DFT results

DFT (r2SCAN) predicts that Hf2ON2 (P1) has a static dielectric constant of 24.

DFT (r2SCAN) gives Ba2CaB6O12 (R-3c) a rms displacement at 298 K (Ba, c) of 0.119 Å, a rms displacement at 298 K (Ba, perpendicular to c) of 0.090 Å, a rms displacement at 298 K (Ca, c) of 0.109 Å, a rms displacement at 298 K (Ca, perpendicular to c) of 0.088 Å, a rms displacement at 298 K (B, c) of 0.126 Å and a rms displacement at 298 K (B, perpendicular to c) of 0.085 Å.